1. atomic F adsorbed on clean Mo(110), coverage of 0.89 nm⁻²: RPBE shortest interfacial F-Mo bond, adsorbate F to substrate Mo 2.15 angstrom
2. F/β-Mo2N(001) (bare surface), coverage of 0.69 nm⁻²: vdW-DF2 (remark: the surface is metastable, as it has a lower form; a bond of the surface opens) shortest interfacial F-Mo bond, adsorbate F to substrate Mo 1.96 angstrom